* zero-bias junction of w-Al0.67Sc0.33N(0001) with Ti-terminated TiN(111) on both sides, 8 cation planes thick, ordered alloy with zigzag chains of the rarer cation, rock-salt TiN strained to fit the film, single domain, with 1/3 F added for each outermost cation at its top interface: RPBE on r²SCAN+rVV10 geometries (remark: not checked against measurements; the electrode is strained by up to 5.6%; an interface reacted) [E(P↑) − E(P↓)]/A -0.64 J m-2
* shorted capacitor with a tetragonal PbTiO3 (001) ferroelectric layer (P4mm) on SrRuO3(001) with SrO termination and under Pd(001), 17 cation planes thick, ending in TiO2, cubic perovskite SrRuO3 and fcc Pd strained to fit the film, abrupt single-domain model: spin-polarized r²SCAN+rVV10 on geometries relaxed without spin (remark: not checked against measurements) [E(P↑) − E(P↓)]/A 0.32 J m-2